Within r²SCAN, Pb2GeS4 (P21/m) is found to have an enthalpy of formation of -0.57 eV per atom. Within PET-OMat-S (machine-learned potential), InBiTe (Pnma) (remark: doubtful: it relaxed to a cell whose proportions differ from the given one's by over 8%) is found to have an enthalpy of formation of -0.22 eV per atom. RuFeCoGa (F-43m) was studied in r2SCAN-L, where its enthalpy of formation equals -0.19 eV per atom. Within LDA, MgZrRhIn (F-43m) is found to have an enthalpy of formation of -0.53 eV per atom. Within r²SCAN, PtAg3Ga4 (R3) is found to have an enthalpy of formation of -0.10 eV per atom. Within MACE-MPA-0 (machine-learned potential), NbSn2S3Se3 (R3) (remark: doubtful: it includes the strain energy of another functional's geometry) is found to have an enthalpy of formation of -0.50 eV per atom. Within PBEsol, SrLa2SnO6 (R-3) is found to have an enthalpy of formation of -2.84 eV per atom. CaPdGa (P21/c) was studied in AM05 (remark: doubtful: it includes the strain energy of another functional's geometry), where its enthalpy of formation equals -0.73 eV per atom. InScBi (P4/nmm) was studied in HSE06 (remark: doubtful: it includes the strain energy of another functional's geometry), where its enthalpy of formation equals -0.38 eV per atom. Rb2CaMn2Te4 (C2/m) was studied in r²SCAN, where its enthalpy of formation equals -1.20 eV per atom. Within r²SCAN, Fe7Mn3PdNi3 (P4mm) (remark: doubtful) is found to have an enthalpy of formation of 0.00 eV per atom. SrAlBi2 (P4/mmm) was studied in HSE06, where its enthalpy of formation equals -0.30 eV per atom.